Task: estimate the HSE06 hybrid DFT result for La2CuSi2 (C2/m).
Answer: density of states within about 0.4 eV of the Fermi level 0.479 states/eV per atom

Task: estimate the DFT (PBEsol) result for MgY3Pd4 (P4/mmm).
Answer: density of states within about 0.4 eV of the Fermi level 0.515 states/eV per atom

Task: estimate the OFR2 result for Mo2P3 (Amm2).
Answer: density of states within about 0.4 eV of the Fermi level 0.221 states/eV per atom

Q: What does HSE12 give for Mo3N5W2 (P-6m2)?
A: The density of states within about 0.4 eV of the Fermi level is 0.424 states/eV per atom.